Simulation summary

formula, case, method, remark, quadrupole coupling constant e²qQ/h of ⁹⁵Mo [MHz]
c-In2O3, "complex of a Mo substitutional on In and a missing In atom (Mo_In–v_In), charge +1, spin 1/2, on the In site with 6 O at a mean 2.18 Å and the In site with 6 O at a mean 2.19 Å, about C1 symmetry, nucleus: Mo with 6 O at 1.75 to 2.20 Å, part of the defect, 5.45 Å from the atom with the most spin", r2SCAN on HSE06 geometries, not checked against measurements; this charge is never the stable one, -6.65